First-principles data

Compound & Space group & Functional & Remark & Mixing energy relative to CuCrTiS4 and AgCrTiS4 in the Imma structure [meV/atom] \\
\hline
orthorhombic Ti2Cr2AgCuS8 & Imm2, No. 44 & BLYP & doubtful: it includes the strain energy of another functional's geometry & 6.956 \\